First-principles data

compound & symmetry & functional & result \\
\hline
Br₂HgNO₃Rb & P6₃/mmc & r2SCAN+rVV10 & density-of-states mass of the electrons 1.12 mₑ; density-of-states mass of the holes 32.57 mₑ; electrons' least distance to the next band, among the states near their edge 0.10 eV; electron mass in the lightest direction 1.07 mₑ; electron mass in the heaviest direction 1.28 mₑ; distance from the electrons' edge to the other spin's 0.00 eV \\
zinc-blende BePo & F-43m & r2SCAN+rVV10 & density-of-states mass of the electrons 0.90 mₑ; density-of-states mass of the holes 1.20 mₑ; electrons' least distance to the next band, among the states near their edge 0.90 eV; electron mass in the lightest direction 0.36 mₑ; electron mass in the heaviest direction 0.36 mₑ; distance from the electrons' edge to the other spin's 0.00 eV \\
BeO₂Zn & Pna2₁ & r2SCAN+rVV10 & density-of-states mass of the electrons 0.39 mₑ; density-of-states mass of the holes 3.00 mₑ; electrons' least distance to the next band, among the states near their edge 3.40 eV; electron mass in the lightest direction 0.37 mₑ; electron mass in the heaviest direction 0.43 mₑ; distance from the electrons' edge to the other spin's 0.00 eV \\
S₄SnZn₂ & I4̄2m & a calculation of effective masses (r2SCAN on HSE06's structure, without spin-orbit coupling) & density-of-states mass of the electrons 0.28 mₑ; density-of-states mass of the holes 1.59 mₑ; mean hole mass 1.02 mₑ; electrons' least distance to the next band, among the states near their edge 1.33 eV; electron mass in the lightest direction 0.28 mₑ; electron mass in the heaviest direction 0.32 mₑ \\
In₄S₄Si & Pa3̄ & r²SCAN & density-of-states mass of the electrons 0.19 mₑ; density-of-states mass of the holes 2.75 mₑ; electrons' least distance to the next band, among the states near their edge 0.67 eV; electron mass in the lightest direction 0.20 mₑ; electron mass in the heaviest direction 0.20 mₑ; distance from the electrons' edge to the other spin's 0.00 eV \\
Ho₄O₄S₃ & Amm2 & r2SCAN+rVV10 & density-of-states mass of the electrons 0.91 mₑ; density-of-states mass of the holes 1.19 mₑ; electrons' least distance to the next band, among the states near their edge 1.00 eV; electron mass in the lightest direction 0.14 mₑ; electron mass in the heaviest direction 4.79 mₑ; distance from the electrons' edge to the other spin's 0.00 eV \\
Ga₄K₂O₇ & P2₁/c & r2SCAN+rVV10 & density-of-states mass of the electrons 0.35 mₑ; density-of-states mass of the holes 11.50 mₑ; electrons' least distance to the next band, among the states near their edge 1.07 eV; electron mass in the lightest direction 0.33 mₑ; electron mass in the heaviest direction 0.40 mₑ; distance from the electrons' edge to the other spin's 0.00 eV \\
MgTe₃Zn₂ & Cc & r²SCAN & density-of-states mass of the electrons 0.15 mₑ; density-of-states mass of the holes 1.56 mₑ; electrons' least distance to the next band, among the states near their edge 0.40 eV; electron mass in the lightest direction 0.15 mₑ; electron mass in the heaviest direction 0.16 mₑ; distance from the electrons' edge to the other spin's 0.00 eV \\